Simulation summary

| Crystal | Space group | Functional | Remark | E_form [eV atom⁻¹] |
|---|---|---|---|---|
| tetragonal GeHfO₄ | P-4m2, tetragonal | LAK | doubtful: it includes the strain energy of another functional's geometry | -2.65 |
| LaScAl2O6 | Imm2 | MACE-MPA-0 (machine-learned potential) | - | -3.37 |
| hexagonal CrGe₃La | P6₃/mmc, hexagonal | MACE-MPA-0 (machine-learned potential) | - | -0.46 |
| orthorhombic Nb₂O₆SrTa | Amm2, orthorhombic | LAK | doubtful: it includes the strain energy of another functional's geometry | -2.57 |